Computed values

We ran DFT (LDA) on YSc2InN4 [I4/mmm] (+6.75% shear strain between [110] and [001]) and found that its conduction-band effective mass is 0.31 m_e.

We ran DFT (PBEsol) on Nb2O5 [Pmm2] (-0.5% biaxial strain in the (010) plane) and found that its conduction-band effective mass is 0.55 m_e. In the lab, unstrained Nb2O5 (phase not stated) shows an electron mass of 3 m_e (density-of-states).

We ran PBEsol+U on TiO2 [P42/nmc] and found that its conduction-band effective mass is 0.79 m_e. Experiment gives TiO2 (anatase, I41/amd) an electron mass of 1 m_e (smallest effective mass, slightly oxygen-deficient).

We ran DFT (PBEsol) on Sn2PO4Cl [Ama2] (+1.6% biaxial strain in the (001) plane, other dimensions held) and found that its conduction-band effective mass is 0.59 m_e.

When rhombohedral WS2 (+1% uniaxial strain along [0001]) is calculated with PBE+D3(BJ), the conduction-band effective mass is 0.53 m_e.

When HfSiC2 [P3m1] is calculated with DFT (r2SCAN), the conduction-band effective mass is 0.64 m_e.

We ran PW91 on Al3P2As [P3m1] and found that its conduction-band effective mass is 0.32 m_e.

We ran PW91 on Li2TaNbO6 [R-3] (-2% uniaxial strain along [1-100]) (remark: doubtful) and found that its conduction-band effective mass is 0.61 m_e.

When spinel CdGa2O4 is calculated with DFT (PBE), the conduction-band effective mass is 0.19 m_e.

When marcasite FeS2 [Pnnm] (+0.8% uniaxial strain along [001]) is calculated with DFT (PBE), the conduction-band effective mass is 1.48 m_e.

We ran DFT (PBEsol) on ZnIn2SiO6 [R-3] (+3% biaxial strain in the (0001) plane) and found that its conduction-band effective mass is 0.18 m_e.

When Zr3Si5C8 [P-4] (+0.5% biaxial strain in the (100) plane) is calculated with DFT (PBE), the conduction-band effective mass is 0.46 m_e.